Simulation summary

Formula; Symmetry; Case; Theory; Remark; Result
diamond-structure Si (Fd-3m) in which Ge replaces 1.56% of the atoms (N_Ge = 7.7×10²⁰ cm⁻³); -; host at its undoped r2SCAN lattice constants, with an ordered array of neutral impurities; r²SCAN; -; "average relative lattice constant change expected on relaxing the supercell 0.059 %; dopant lattice expansion coefficient β = (Δa/a)/N 0.76 Å³"
beta-Si₃N₄ (0001) surface, 6.0 NH₂/nm² + 6.0 NH/nm²; -; "reaction N-TaCl4* + NH3 → N-TaCl3(NH2)* + HCl (co-reactant's ligand exchange; following N-H* + TaCl5 → N-TaCl4* + HCl; the grafted Ta is bonded to one N of the surface; one surface proton has also moved), A = 1.50 nm² per surface cell"; transition-state theory on ωB97M-V//r2SCAN+rVV10; "r2SCAN+rVV10 missed its lab check on barriers; the products lie above the transition state; the saddle may be that of another motion"; base-10 logarithm of the rate constant (s⁻¹) at 400 °C, with the adsorbed state as the initial state 2.4
Tm-doped m-ZrO₂ (P21/c), 18.8 cat% Tm, with 4.69% compensating O vacancies; -; 0 GPa, Zr₂₆Tm₆O₆₁ quasirandom supercell, single configuration; r2SCAN+rVV10; "not checked against measurements; the monoclinic phase is strongly distorted; 4f levels left out"; theoretical energy gap (counting any defect levels) 4.15 eV
Si(100)-(2×1):H with one H per dimer atom; -; "reaction Si-H* + MoCl5 → Si-Cl* + MoHCl4 at a full inhibitor layer of butylphosphonic acid (bound by BuPO3H2 + H* → PC4H10O3* + H2; 5.1 per nm²), lateral cell area 1.18 nm², under 10 Pa of gas"; transition-state theory on rev-vdW-DF2//r2SCAN+rVV10; "not checked against measurements; a surface atom is drawn up, over an unknown barrier; from a constrained structure, not a true saddle; other bonds change too; with estimated vibrations"; log10 of the first-order rate constant for reaction of the adsorbed species, in s⁻¹, at 400 °C -9.5
protonolysis reaction Al(CH₃)₂Cl(g) + H₂O₂(g) → Al(CH₃)₂(OOH)(g) + HCl(g); -; -; collision-limit rate theory on PW6B95-D3(BJ)//ωB97X-D3(BJ); "the same calculation in ωB97M-V missed its lab check on rates; no saddle was found, and the real rate may be far lower"; "log10 of the upper-bound bimolecular rate constant in cm³/(molecule·s) at 100 °C (high-pressure limit) -13.0; log10 of the upper-bound bimolecular rate constant in cm³/(molecule·s) at 200 °C (high-pressure limit) -12.4; log10 of the upper-bound bimolecular rate constant in cm³/(molecule·s) at 300 °C (high-pressure limit) -12.0; log10 of the upper-bound bimolecular rate constant in cm³/(molecule·s) at 400 °C (high-pressure limit) -11.7"
Ge(100)-(2×1):H with one H per dimer atom; -; reaction Ge-H* + SiH2Cl2 → Ge-Cl* + SiH3Cl, lateral cell area 1.28 nm², under 10 Pa of gas; transition-state theory on HSE06-D3(BJ)//r2SCAN+rVV10; not checked against measurements; lg(k_des/s⁻¹) for gaseous product desorption, T = 250 °C 12.8
CF3C(O)CC(O)CF2O adsorbed on Cu(111); -; -; RPBE//rev-vdW-DF2; the same calculation in rev-vdW-DF2 missed its lab check; formation energy relative to H₂O(g), CH₄(g), HF(g) and H₂(g) 13.46 eV
fragmentation of surface-bound Al(CH₃)₂Cl into Al(CH₃)Cl and CH₃ adsorbates on Al-terminated θ-CuAl₂(001) after preadsorption of 6.8 × 10¹⁴ CH₃/cm²; -; in-plane cell area 1.46 nm²; rev-vdW-DF2; "this method missed its lab check on clean surfaces' barriers; the surface itself rearranges; the layer rearranges into a higher form than its reference, and a lower one may exist; it binds differently on the clean surface"; ΔETS relative to the clean surface (gas-phase reference for both) 1.66 eV
hydroxylated m-ZrO₂(1̄11), bridging OH coverage 4.5 nm⁻²; -; reaction OH* + BuSH → SBu* + H2O (BuSH = butanethiol), lateral cell area 1.33 nm², under 10 Pa of gas; transition-state theory on rev-vdW-DF2//r2SCAN+rVV10; "this method missed its lab check on sticking probabilities; includes a rearrangement of the surface; no saddle was found"; "log10 of the site-normalized net reaction rate in s⁻¹ at 150 °C, with competing channels neglected 3.3; log10 of the site-normalized net reaction rate in s⁻¹ at 250 °C, with competing channels neglected 3.1; log10 of the site-normalized net reaction rate in s⁻¹ at 350 °C, with competing channels neglected 3.1; log10 of the site-normalized net reaction rate in s⁻¹ at 450 °C, with competing channels neglected 3.0"
bulk crystalline CuCl₂; C2/m; etch reaction CuCl2(s) + 2 H2(g) → CuH2(g) + 2 HCl(g); HSE06-D3(BJ)//r2SCAN+rVV10; only r2SCAN+rVV10 has a lab check's verdict; overall energy of reaction per atom etched 4.41 eV
formation of SiF(OSiH₃)₂(OP(O)(OH)₂) and SiH₃(OH) from SiF(OSiH₃)₃ and H₃PO₄ in water; -; pure water as a continuum only, non-dissociated solutes at 1 mol/L; ωB97M-V/C-PCM//B3LYP-D4; checked against only a few measurements; ΔG_rxn at 25 °C 20.5 kJ/mol
gas-phase reaction Be(OtBu)2 → Be(OtBu) + OtBu; -; -; CCSD(T)//PBE0-D3(BJ); not checked against measurements; reaction enthalpy for bond cleavage at 298 K 525.6 kJ/mol
bare Co(0001) substrate; -; ordered monolayer of the phosphonic acid C11H25O3P (R-PO(OH)2 → RPO3H* + ½ H2, R = undecyl), molecular coverage 3.17 nm⁻², 1 per periodic cell; rev-vdW-DF2; "this kind of calculation missed its lab check; such tilts were far too large"; θ_tilt of the chains (vs surface normal) 57 deg
gas-phase reaction Ti(OMe)3(OEt) → Ti(OH)(OMe)3 + C2H4; -; -; transition-state theory on ωB97M(2)//PBE0-D3(BJ); not checked against measurements; "common logarithm of the unimolecular rate coefficient in the high-pressure limit (s⁻¹), 200 °C -15.6; common logarithm of the unimolecular rate coefficient in the high-pressure limit (s⁻¹), 300 °C -10.4; common logarithm of the unimolecular rate coefficient in the high-pressure limit (s⁻¹), 400 °C -6.8"
freestanding HfO₂ membrane with (111) faces and 5 cation layers, derived from the polar oIII polymorph (Pca2_1); -; Ps along c, 2 × (F⁻ adsorbed on the + face, F replacing O on the − face) per cell of area 45 Å²; PBEsol on r2SCAN+rVV10 geometries; not checked against measurements; "E_rel of the parent crystal (reference: bulk monoclinic P21/c) 60.0 meV per cation; ΔE_vac (P+ surface minus P− surface) 0.05 eV"
HF/MgO(100) (8.5 molecules nm⁻² adsorbed on the clean surface); -; surface area of 1.41 nm² per cell; r2SCAN+rVV10; a rebuilt layer, which a real surface needn't reach; "mean net atomic charge (Bader) before modification, surface O that gains 1 added H neighbors -1.74 e; average Bader charge on surface O atoms with 1 added H, after surface modification -1.48 e; avg. O-Mg back bond length, surface before modification, intact bonds, surface O with 1 added H 2.102 Å; mean interatomic distance along intact O–Mg back bonds in the modified surface, for surface O binding 1 added H 2.090 Å"
amorphous oxide with a metal composition of In:Ga:Zn = 4:1:1; -; "O atom (bonded to 4 In; 2.80 Å from the defect) at an O vacancy holding two H (charge +2; as one H on metal and a hydroxyl; the missing O was bonded to 4 In; nearest metals In at 2.1 Å, In at 2.2 Å, In at 2.3 Å, In at 2.7 Å and In at 3.6 Å)"; r²SCAN; "such values missed their lab check; a learned potential made the glass; includes a lasting rearrangement of the glass; the sign means little, as η is near 1"; "¹⁷O quadrupole coupling C_Q (eQV_zz/h) 3.93 MHz; quadrupolar asymmetry parameter ηQ 0.92"
polar orthorhombic (Pca21) ZrO2 with Sc on 6.25% of the cation sites and compensating vacancies on 1.56% of the O sites; -; clamped to the polar phase's (111) plane at -3% biaxial strain, in its own lowest orientation, one quasi-random Zr30Sc2O63 cell; PBEsol; not checked against measurements; "pseudocubic lattice parameter, shortest axis 5.005 Å; intermediate pseudocubic lattice parameter 5.038 Å; longest pseudocubic lattice parameter 5.177 Å"
α-cristobalite SiO₂(101) surface with a single-silanol density of 4.9 nm⁻²; -; reaction O-H* + SiMe3(OEt) → O-SiMe3* + EtOH (first ligand exchange), A = 1.63 nm² per surface cell; transition-state theory on ωB97M-V//r2SCAN+rVV10 with a CCSD(T) cluster correction; r2SCAN+rVV10 missed its lab check on barriers; "base-10 logarithm of the rate constant (s⁻¹) at 100 °C, with the adsorbed state as the initial state -6.5; base-10 logarithm of the rate constant (s⁻¹) at 200 °C, with the adsorbed state as the initial state -2.8; base-10 logarithm of the rate constant (s⁻¹) at 300 °C, with the adsorbed state as the initial state -0.3; base-10 logarithm of the rate constant (s⁻¹) at 400 °C, with the adsorbed state as the initial state 1.4"
rutile GeO2; P42/mnm; Zn on Ge's site; HSE06; the host's gap may be too narrow; "ε(−/2−) − Ev 1.03 eV; Ec − ε(−/2−) 2.78 eV"
C dangling bond with three Si neighbors and an added H atom near the polar 4H-SiC/SiO₂ interface; -; 0.9 Å into the 4H-SiC from its (0001̄) carbon-face interface with SiO₂ (interface 2); HSE06; "one site in one model; a lower structure may be missing; this method missed its lab check"; "binding energy (positive if bound) relative to interstitial H 7.0 Å into the 4H-SiC (Fermi level at the VBM of 4H-SiC) 2.75 eV; binding energy (positive if bound) relative to interstitial H 7.0 Å into the 4H-SiC (Fermi level at mid-gap of 4H-SiC) 4.32 eV; binding energy (positive if bound) relative to interstitial H 7.0 Å into the 4H-SiC (Fermi level at the CBM of 4H-SiC) 1.94 eV"
tetragonal (P4mm) BaTiO₃(001) sandwiched between short-circuited Pt(001) electrodes; -; 17 cation planes thick, ending in TiO2, fcc Pt strained to fit the film, abrupt single-domain model; r2SCAN+rVV10; "not checked against measurements; carriers spilled into the film in r2SCAN+rVV10, so barriers and fields reflect a pinned band edge, not the interface"; "Pz(E = 0) of the mid-film structure 26.1 μC cm⁻²; displacement field D in the middle of the film 25.2 μC cm⁻²"
bare NiAl(110) surface; -; "Cl atom (in Cl3Si; bonded to Si, and to Al of the surface) of reacted SiCl4 (split into Cl3Si (on Al and Ni) and Cl (on Al and Ni)), coverage = 1.08/nm2"; RPBE ΔSCF on r2SCAN+rVV10 geometries; "its lab check passed, but had no case like this; other products may be lower"; Cl 2p3/2 binding energy (referenced to the Fermi level, calibrated to one measured line) 199.19 eV
adsorbate-free Mo(110); -; "surface Mo atom (bonded to 10 Mo, and to C of the adsorbate; 0.2 Å above the adsorbate-free surface's top heavy atom) beside reacted thiophene (rearranged), coverage = 0.89/nm2"; r2SCAN ΔSCF on r2SCAN+rVV10 geometries; "its lab check passed, but had no case like this; other products may be lower"; "Mo 3d5/2 binding energy (referenced to the Fermi level, calibrated to one measured line) 227.87 eV; XPS chemical shift of Mo 3d5/2 from the substrate component -0.02 eV; initial-state part of BE(Mo 3d5/2) − BE(substrate Mo 3d5/2) 0.12 eV; final-state contribution to the Mo 3d5/2 core-level shift relative to the substrate peak -0.14 eV"